Compound, Case, Functional, Remark, "Infrared intensity (per cell, field normal to the surface) [km/mol]"
amorphous SiO2 with 4.1 OH per nm², "band of the antisymmetric Si-O stretch of OH bonded to Si (mixed with the bend of OH bonded to Si; motion of the slab's own bonds; one mode per cell) at the reacting site after the step O-H* + SiMe3Cl → O-SiMe3* + HCl, 1.5 nm² cell", r²SCAN+rVV10, "not checked against measurements; one small patch, and a learned potential made the glass; the product may have lower forms", 7.9
Si(100)-(2×1)-H phase with all dimers doubly occupied as H–Si–Si–H, "band of the antisymmetric deformation of CH3 bonded to N (mixed with the antisymmetric deformation of CH3 bonded to C; the lower in wavenumber of 2 such; one mode per cell) at the reacting site after the step Si-H* + Hf(NEtMe)4 → Si-NEtMe* + HfH(NEtMe)3, A_cell = 1.2 nm²", PBEsol, not checked against measurements; the product may have lower forms, 0.9
β-Si3N4(0001) with NH2 and NH coverages of 6.0 and 6.0 nm⁻², "band of the symmetric C-H stretch of CH3 bonded to O (one mode per cell) at the reacting site after the step N-H* + Hf(MeCp)2Me(OMe) → N-Hf(MeCp)2(OMe)* + CH4, A_cell = 1.5 nm²", rev-vdW-DF2, not checked against measurements; the product may have lower forms, 4.4